scheelite-type yttrium orthovanadate (I4₁/a), T/K = 600 | r2SCAN | 50% quantile of the κL-weighted phonon frequency distribution 93 1/cm | 90% quantile of the κL-weighted phonon frequency distribution 293 1/cm
Mg₄ZrN₄ (P1̄), T/K = 600 | r2SCAN | 50% quantile of the κL-weighted phonon frequency distribution 69 1/cm | 90% quantile of the κL-weighted phonon frequency distribution 228 1/cm